Computed values

ordered WSe1.5Te0.5 (space group C2/m, no. 12), 2D sheet, number of layers: 1
functional: vdW-DF-cx
calculated energy band gap: 1.50 eV

BiSbSe3 (space group Pnma), (100) surface, 5.8 Å film
functional: DFT-HSE06
ionization potential: 5.81 eV

(001) beta-TaNO surface (space group P21/c, no. 14), 10.1 Å thick
functional: HSE06@PBE
ionization potential: 7.61 eV

MgO, (110) film, about 10 Å thick, with Zn for the outermost Mg
functional: RPBE
calculated direct band gap: 1.261 eV